Calculated properties

1. orthorhombic AlZr3Mg (Cmcm, #63): r2SCAN meta-GGA elastic constant (C11) 132 GPa, elastic constant (C12) 75.9 GPa, elastic constant (C13) 52.9 GPa, elastic constant (C22) 153 GPa, elastic constant (C23) 28.8 GPa, elastic constant (C33) 162 GPa
2. ScMoB3 (Cmcm): r2SCAN meta-GGA elastic constant (C11) 425 GPa, elastic constant (C12) 137 GPa, elastic constant (C13) 124 GPa, elastic constant (C22) 577 GPa, elastic constant (C23) 78.6 GPa, elastic constant (C33) 577 GPa
3. TiCoAs (Pnma): r2SCAN meta-GGA elastic constant (C11) 303 GPa, elastic constant (C12) 131 GPa, elastic constant (C13) 122 GPa, elastic constant (C22) 308 GPa, elastic constant (C23) 146 GPa, elastic constant (C33) 344 GPa
4. Ba4Sn3O10 (Cmce): r2SCAN meta-GGA elastic constant (C11) 154 GPa, elastic constant (C12) 68.7 GPa, elastic constant (C13) 53.5 GPa, elastic constant (C22) 174 GPa, elastic constant (C23) 68.6 GPa, elastic constant (C33) 114 GPa
5. orthorhombic Ru3ZrSc2Ge3 (Amm2, #38): r2SCAN meta-GGA elastic constant (C44) 94.3 GPa, elastic constant (C55) 114 GPa, elastic constant (C66) 112 GPa
6. szomolnokite (FeSO4·H2O): r2SCAN+U elastic constant (C11) 127 GPa, elastic constant (C12) 59.2 GPa, elastic constant (C13) 35.1 GPa, elastic constant (C22) 70.7 GPa, elastic constant (C23) 25.7 GPa, elastic constant (C33) 68.6 GPa
7. SnNS (P21/c): r2SCAN+rVV10 elastic constant (C46) -7.9 GPa
8. orthorhombic In3Au2PtSc2Y (Amm2, #38): r2SCAN meta-GGA elastic constant (C44) 50.0 GPa, elastic constant (C55) 68.4 GPa, elastic constant (C66) 59.1 GPa